Calculated properties

TiTaAlC [P63mc], neutral Ti vacancy, 32-atom cell, from the pure elements
functional: r²SCAN+D3(BJ)-ATM
defect formation energy: 5.20 eV

spinel dizinc stannate, neutral point defect Zn_Sn, 28-atom cell, chemical potentials of the pure elements
functional: DFT (r2SCAN)
defect formation energy: 3.48 eV

SnGeSi6 [P-42m], neutral Sn-on-Si antisite (next to 1 Ge, 2 Si and 1 Sn), 32-atom cell, from the pure elements
functional: SCAN
remark: doubtful: it includes the strain energy of another functional's geometry
defect formation energy: 0.24 eV

PbSnSi6 [#160], neutral point defect Si_Sn, 32-atom cell, chemical potentials of the pure elements
functional: DFT (r2SCAN)
remark: doubtful: it includes the strain energy of another functional's geometry
defect formation energy: -0.21 eV

ordered Cd0.5Zn0.5Al2O4 [#8], neutral point defect V_Al (site 2 of 4), 28-atom cell, chemical potentials of the pure elements
functional: DFT (LDA)
remark: doubtful: it includes the strain energy of another functional's geometry
defect formation energy: 11.44 eV

Al2GaIn3N6 [#156], neutral point defect V_N (site 2 of 6), 36-atom cell, chemical potentials of the pure elements
functional: DFT (r2SCAN)
defect formation energy: 4.10 eV

HfSi2N4 [#6], neutral point defect V_N (site 2 of 8), 28-atom cell, chemical potentials of the pure elements
functional: PET-OMat-S (machine-learned potential)
defect formation energy: 3.21 eV

TiSiC2 [#160], neutral point defect V_C (next to 3 Si and 1 Ti), 64-atom cell, chemical potentials of the pure elements
functional: DFT (LDA)
remark: doubtful: it includes the strain energy of another functional's geometry
defect formation energy: 2.12 eV

ordered Sn0.5Ge0.5Bi2Se2Te2, neutral point defect V_Se (site 1 of 4) in a sheet, 28-atom cell, chemical potentials of the pure elements
functional: DFT (LDA)
remark: doubtful: it includes the strain energy of another functional's geometry
defect formation energy: 1.81 eV

AgYMg [#157], neutral point defect Ag_Y, 27-atom cell, chemical potentials of the pure elements
functional: r²SCAN+D3(BJ)-ATM
remark: doubtful: it includes the strain energy of another functional's geometry
defect formation energy: 1.50 eV

In3GaSe2S2 [P3m1], neutral Se vacancy (site 2 of 2), under +1.5% of biaxial strain in the (0001) plane, 32-atom cell, from the pure elements
functional: vdW-DF-cx
remark: doubtful: it includes the strain energy of another functional's geometry
defect formation energy: 2.13 eV

Fe3Ni [Fm-3m], neutral Ni vacancy, 32-atom cell, Fe-rich
functional: PET-OMat-S (machine-learned potential)
defect formation energy: 1.71 eV